Simulation summary

## CdLiCsF6 in No. 163
PET-MAD-S 1.6 (machine-learned potential) results
elastic constant C44: 12.18 GPa
Poisson's ratio (Hill average): 0.312
longitudinal speed of sound in a polycrystal: 3.187 km/s
transverse speed of sound in a polycrystal: 1.666 km/s
elastic Debye temperature: 210.8 K

## Lu2Pb2O5 in No. 123, in the unit cell of Ba2Lu2O5
PBEsol results
elastic constant C44: 22.22 GPa

## ZnScMg in No. 129
PET-OMat-S (machine-learned potential) results
elastic constant C44: 51.43 GPa
Poisson's ratio (Hill average): 0.238
longitudinal speed of sound in a polycrystal: 5.109 km/s
transverse speed of sound in a polycrystal: 2.997 km/s
elastic Debye temperature: 363.1 K

## CoRu3WTi3 in No. 99
CHGNet 0.3.0 (machine-learned potential) results
elastic constant C44: 19.85 GPa
Poisson's ratio (Hill average): 0.447
longitudinal speed of sound in a polycrystal: 4.846 km/s
transverse speed of sound in a polycrystal: 1.504 km/s
elastic Debye temperature: 209.7 K

## MoNbN2 in No. 164
PET-OMat-S (machine-learned potential) results
elastic constant C44: 241.6 GPa
Poisson's ratio (Hill average): 0.249
longitudinal speed of sound in a polycrystal: 8.223 km/s
transverse speed of sound in a polycrystal: 4.754 km/s
elastic Debye temperature: 716.0 K

## Sn3SbO4F3 in No. 146
SevenNet-l3i5 (machine-learned potential) results
elastic constant C44: 12.37 GPa
Poisson's ratio (Hill average): 0.180
longitudinal speed of sound in a polycrystal: 2.345 km/s
transverse speed of sound in a polycrystal: 1.465 km/s
elastic Debye temperature: 176.1 K

## AlGeS3 in P-31m, on the lattice of InGeS3
r2SCAN+D3(BJ) results
remark: doubtful: a control may not isolate what it is meant to, or may not be quite as described
elastic constant C44: 5.37 GPa

## BaCu2FeS4 in I-42m
SevenNet-0 (machine-learned potential) results
elastic constant C44: 11.66 GPa
Poisson's ratio (Hill average): 0.379
longitudinal speed of sound in a polycrystal: 4.033 km/s
transverse speed of sound in a polycrystal: 1.778 km/s
elastic Debye temperature: 215.8 K